Computed values

amorphous indium gallium zinc oxide with an atomic ratio of In:Ga:Zn = 1:3:2, O atom (bonded to 2 Ga and 1 Zn; 3.48 Å from the defect) at an O vacancy holding two H (charge 0; as two H on metals; the missing O was bonded to 2 Ga and 1 Zn; nearest metals Ga at 1.7 Å, Zn at 2.0 Å, Ga at 2.0 Å, Ga at 3.1 Å and In at 3.4 Å) | r²SCAN (remark: not checked against measurements; a learned potential made the glass; with the core hole its sign may differ) | O 1s XPS binding energy shift (initial-state approximation) referenced to the mean of all O sites in the defect-free film 0.42 eV | defect-induced initial-state shift in the O 1s binding energy of the same atom 0.00 eV
amorphous InGaZnO4 generated with a cooling rate of 3 K/ps, O atom (bonded to 3 In and 1 Ga; 2.38 Å from the defect) at interstitial H (charge +1; as a hydroxyl; nearest metals Zn at 2.4 Å, In at 2.6 Å, In at 2.7 Å, In at 2.8 Å and In at 2.8 Å) | r²SCAN (remark: not checked against measurements; a learned potential made the glass; without the cell's charged background, about 0.2 eV higher per unit of positive charge; with the core hole its sign may differ) | O 1s XPS binding energy shift (initial-state approximation) referenced to the mean of all O sites in the defect-free film 0.36 eV | defect-induced initial-state shift in the O 1s binding energy of the same atom -0.03 eV